Within r2SCAN+rVV10, a (1 1 2)-oriented surface of Ca-Mg-Ag compound CaMgAg (Pnma, #62) is found to have a surface energy of 0.86 J/m2.
Within r2SCAN, a (11-21)-oriented surface of La-Mg-Pd compound LaMgPd (P-62m, #189) is found to have a surface energy of 0.94 J/m2.
A (1 0 1)-oriented surface of Sc2CoIr5B2 (scandium cobalt iridium boride) (P4/mbm, #127) (NSP calculation) was studied in r2SCAN, where its surface energy equals 2.46 J/m2.
Within r2SCAN, a (1 1 1)-oriented surface of Ni6SnSi (nickel tin silicide) (P4/mmm, #123) is found to have a surface energy of 1.96 J/m2.
Within r2SCAN, a (1 1 2)-oriented surface of Mo5B3 (molybdenum boride) (I4/mcm, #140) is found to have a surface energy of 3.04 J/m2.
Within r2SCAN+rVV10, a (10-14)-oriented surface of Y-Rh-Al compound Y2Rh3Al (R-3m, #166) is found to have a surface energy of 2.01 J/m2.
A (1 1 0)-oriented surface of inverse perovskite PbBa3O was studied in r2SCAN+rVV10, where its surface energy equals 0.64 J/m2.
Within r2SCAN, the (011) surface of MnFeCo2P2 (Pmc21) is found to have a surface energy of 1.81 J/m2.
Within PBEsol, the (11-21) surface of ZrTi3 (P63/mmc) is found to have a surface energy of 2.12 J/m2.
Within r2SCAN, a (11-20)-oriented surface of Al2CaAs2O7 (R32, #155) is found to have a surface energy of 0.82 J/m2.
Within r2SCAN, the (20-1) surface of RhSn7W8O32 (C2) is found to have a surface energy of 0.49 J/m2.
Within r2SCAN, the (111) surface of Ni2NbIn (Fm-3m) (no spin) is found to have a surface energy of 1.87 J/m2.
The (130) surface of Sr3Ni2Ga9 (Immm) (no spin) was studied in r2SCAN+rVV10, where its surface energy equals 0.97 J/m2.
Within r2SCAN, a (2 1 1)-oriented surface of PrB12 (praseodymium boride) (Fm-3m, #225) is found to have a surface energy of 2.75 J/m2.
Within r2SCAN, the (132) surface of GaAl2P3 (Pmn21) is found to have a surface energy of 1.00 J/m2.
Within r2SCAN, a (0001)-oriented surface of Sc-Pd-In compound ScPd2In2 (P-3m1, #164) is found to have a surface energy of 1.07 J/m2.
A (1 1 1)-oriented surface of Ca7YF16 (calcium yttrium fluoride) (Fm-3m, #225) was studied in r2SCAN, where its surface energy equals 0.41 J/m2.
A (1 1 1)-oriented surface of Mg3Al2Ge3 (magnesium aluminum germanide) (Pnma, #62) was studied in r2SCAN, where its surface energy equals 0.76 J/m2.
Within r2SCAN, a (1 0 -1)-oriented surface of HfTi5N6 (hafnium titanium nitride) (C2/m, #12) is found to have a surface energy of 1.51 J/m2.
A (1 0 -1)-oriented surface of Rh-Pt-Cu compound Rh16Pt7Cu (Cm, #8) was studied in r2SCAN, where its surface energy equals 2.49 J/m2.
A (0 0 1)-oriented surface of CuInSnS4 (copper indium tin sulfide) (P4122, #91) was studied in r2SCAN, where its surface energy equals 0.40 J/m2.
A (3 1 0)-oriented surface of MgNb2O6 (magnesium niobium oxide) (Pbcn, #60) was studied in r2SCAN+rVV10, where its surface energy equals 1.44 J/m2.
A (1 1 0)-oriented surface of Ta-Ni compound Ta3Ni2 (I4/mmm, #139) (NSP calculation) was studied in r2SCAN, where its surface energy equals 2.61 J/m2.
A (10-11)-oriented surface of Pa-Pt-Al compound Pa2PtAl3 (P63/mmc, #194) was studied in r2SCAN, where its surface energy equals 1.71 J/m2.